BiPu [Fm3̄m] by r2SCAN meta-GGA (remark: not the ground state) → ΔH_f -0.79 eV/atom; vs measured: formation enthalpy -117 kJ/mol (298 K)
InWO₄ [P2₁/c], (001) face, 10.6 Å film by DFT (PBEsol) → calculated lowest direct bandgap 1.552 eV
Mo2RhNi [I4/mmm] by HSE06 hybrid DFT → calculated band gap 0.00 eV
Zr4SnSe10, Sc substituting for Zr (site 1 of 2) in a sheet, 12.5% Sc by HSE06 hybrid DFT (remark: doubtful: the k-mesh, or the interpolation on it, may be too coarse) → electron work function 6.34 eV